Simulation summary

ZrCu2As2 (space group No. 164) by r²SCAN => ρ_calc 7.14 g/cm^3, crystal binding energy relative to isolated atoms 4.42 eV atom⁻¹, total DOS at the Fermi energy 0.124 per eV per atom